Computed values

silver gallium telluride (AgGaTe₂) [#160]
functional: MS0
formation energy: -0.20 eV/atom
experiment: AgGaTe2 (I-42d): formation enthalpy -140.2 kJ/mol